Computed values

r2SCAN predicts that a (100)-oriented surface of wurtzite-derived Mg₂SbN₃ (Cmc2₁, orthorhombic) (Mg termination above N) has a mean of the two principal surface stresses (tension positive) of 0.2 N/m.

r²SCAN+rVV10 predicts that the (100) surface of KSrPS4 (Pnma) (ending in K over S, from the bulk band edges) has an ionization potential (IP) of 4.7 eV.

r2SCAN predicts that a disordered solid solution of Nb₀.₇₅Hf₂.₂₅Si₂ (P4/mbm, tetragonal) has a volume of 17 A^3/atom.

CCSD(T) embedded in RPA+ predicts that migration of the Si_Ga–V_Ga pair in wurtzite gallium(III) nitride (-2 charge state) (remark: this method missed its lab check) has a migration barrier in the (0 0 1) plane of 3.45 eV.

DD-RSH-CAM gives a Sr vacancy (V_Sr) in BaSr₂GaO₄F (I4/mcm, tetragonal) an E(-1/+1) - E_VBM of 1.75 eV, an E_CBM - E(-1/+1) of 5.67 eV, an E(-2/-1) - E_VBM of 2.48 eV and an E_CBM - E(-2/-1) of 4.95 eV.

r²SCAN+rVV10 with HSE06 band edges predicts that H at an interstitial site (Hᵢ) in defect chalcopyrite zinc aluminum telluride has an E(-1/+1) - E_VBM of 1.04 eV and an E_CBM - E(-1/+1) of 1.40 eV.

r²SCAN with HSE06 band edges gives H at an interstitial site (Hᵢ) in Ba₂CaPd₃O₆ (Fmmm, orthorhombic) (in the growth regime where the defect forms most readily) (remark: further charges may be stable) a defect formation energy at the valence band maximum (q = +1) of -0.21 eV, a defect formation energy at the valence band maximum (q = 0) of 1.57 eV and a defect formation energy at the valence band maximum (q = -1) of 4.04 eV.

r2SCAN predicts that a (101)-oriented surface of Ti₄TaN₄ (I4/m, tetragonal) (Ti termination above N and Ti) has a workfunction of 3.0 eV.

r2SCAN predicts that a disordered solid solution of Ba₀.₆₂₅Sr₀.₃₇₅Cu₂O₂ (I4₁/amd, tetragonal) has a formation enthalpy of -1.5 eV/atom.

r²SCAN+rVV10 predicts that C₆H₆Cl₂KNO₃S (P2₁/c, monoclinic) has a computed monolayer band gap of 3.66 eV and a computed minimum direct band gap of the monolayer of 3.69 eV.

r²SCAN+rVV10 with HSE06 band edges gives H at an interstitial site (Hᵢ) in Ba₂OSe (Pmn2₁, orthorhombic) (in the growth regime where the defect forms most readily) a defect formation energy at the valence band maximum (q = +1) of -0.99 eV and a defect formation energy at the valence band maximum (q = -1) of 3.17 eV.

RPA+ on r²SCAN's orbitals predicts that Al migration by the vacancy mechanism in CdTe (zinc-blende, on Cd's site, paired with a vacancy of Cd, charge -1) (remark: this method missed its lab check) has an E_m (3D) of 1.74 eV.